Calculated properties

| crystal | symmetry | method | remark | ΔE vs. I41/amd order [meV/atom] |
|---|---|---|---|---|
| LiSbSe2 | Pmmn | optB88-vdW | doubtful: it includes the strain energy of another functional's geometry | 3.170 |